First-principles data

Crystal & Space group & System & Theory & Remark & Result \\
\hline
aluminium diboride (AlB$_{2}$) & P6/mmm & - & r²SCAN+SOC & not checked against measurements & ρλ along the a axis at constant λ 11.2 ×10⁻¹⁶ Ω m²; product of bulk resistivity and electron mean free path for current along c, with constant mean free path 6.73 ×10⁻¹⁶ Ω m²; directionally averaged resistivity–mean free path product, constant-λ approximation 9.16 ×10⁻¹⁶ Ω m² \\
Zr$_{2}$SbP & P6$_{3}$/mmc & relaxed using the r2SCAN functional & r²SCAN+SOC & - & ρλ along the a axis at constant λ 36.1 ×10⁻¹⁶ Ω m²; product of bulk resistivity and electron mean free path for current along c, with constant mean free path 52.0 ×10⁻¹⁶ Ω m²; resistivity-mean free path product ρλ in the constant-λ approximation (from the orientationally averaged conductivity) 40.2 ×10⁻¹⁶ Ω m² \\